DFT results

compound	space group	method	remark	highest phonon wavenumber at q = 0 (without LO–TO splitting) [cm-1]
Al1 Na1 Se2	I-42d	DFT-PBEsol	without LO-TO splitting	377
S3 Se1 Ti1 W1	P3m1	GFN1-xTB (tight binding)	doubtful: it relaxed to a cell whose proportions differ from the given one's by over 8%; without LO-TO splitting	411
ordered MnAl0.5In0.5	P4/mmm	DFT-PBEsol	without LO-TO splitting	278
Ge2 Si1 Sn3	P3m1	MACE-MPA-0 (machine-learned potential)	without LO-TO splitting	313